Calculated properties

Q: What does DD-r²SCAN give for Mg on Al's site next to interstitial H in α-Al2O3 (space group R-3c) (net spin 1 μB at charge -1 and 0 μB at charge -2, in a metastable form at charge -1) (remark: one charge is never the lowest (negative U); the pair isn't bound at some charges; such values missed their lab check)?
A: The emission linewidth at 0 K for hole capture by the -2 charge state is 0.93 eV.

Task: estimate the HISS result for a complex of an O vacancy defect and a Sn substitutional on In (Vac_{O}–Sn_{In}) in c-diindium trioxide (6-coordinate In site, mean In–O bond length 2.19 Å, spin-only moments 0 μB (charge +3) and 1 μB (charge +2)) (remark: one charge is never the lowest (negative U); the pair isn't bound at some charges; the host also self-traps holes; such values missed their lab check).
Answer: emission linewidth at 0 K for hole capture by the +2 charge state 0.45 eV

Task: estimate the hybrid DFT (HSE06) result for Ga on Si's site next to Ga on Si's site in diamond cubic Si (space group Fd-3m) (net spin 1 μB at charge -1 and 0 μB at charge -2) (remark: the pair isn't bound at some charges; such values missed their lab check).
Answer: emission linewidth at 0 K for hole capture by the -2 charge state 0.16 eV

Q: What does HISS give for K on Ga's site in β-Ga2O3 (space group C2/m) (on the Ga site with 4 O neighbours at a mean 1.84 Å, net spin 4 μB at charge +2 and 3 μB at charge +1, in a metastable form at charge +1) (remark: the same atoms are lower as another defect; the spin is unsure; such values missed their lab check)?
A: The emission FWHM at 0 K for electron capture in charge state +2 is 0.58 eV.

Task: estimate the DD-r²SCAN result for B on C's site next to a vacancy of C in C (space group Fd-3m) (net spin 1 μB at charge -2 and 0 μB at charge -3) (remark: the pair isn't bound at some charges; an unsure charge correction; such values missed their lab check).
Answer: emission linewidth at 0 K for hole capture by the -3 charge state 0.28 eV

Q: What does hybrid DFT (HSE06) give for a complex of interstitial Li and a N substitutional on O (Li_{i}–N_{O}) in quartz (silicon(IV) oxide) (space group P3221) (net spin moment: 1 μB for charge +1, 0 μB for charge 0) (remark: such values missed their lab check)?
A: The emission FWHM at 0 K for electron capture in charge state +1 is 0.72 eV and the emission linewidth at 0 K for hole capture by the 0 charge state is 0.69 eV.

Q: What does HISS give for Fe on Ge's site in rutile GeO2 (space group P42/mnm) (net spin 3 μB at charge +1 and 2 μB at charge 0) (remark: such values missed their lab check)?
A: The emission FWHM at 0 K for electron capture in charge state +1 is 0.53 eV.

Q: What does DFT (r2SCAN) give for a complex of interstitial H and a C substitutional on O (H_{i}–C_{O}) in HfZrO4 (hafnium zirconate) (space group Pc) (at an O site coordinated by 2 Hf and 2 Zr (mean distance 2.19 Å), magnetic moment 1 μB in charge state 0 and 0 μB in charge state -1, metastable configuration in charge state 0) (remark: one charge is never the lowest (negative U); such values missed their lab check)?
A: The emission FWHM at 0 K for electron capture in charge state 0 is 0.50 eV.